{"formula": "Rb2AgHoF6", "sg": "P4/mcc", "xc": "mBEEF", "largest spin moment on one atom [μB]": 3.815}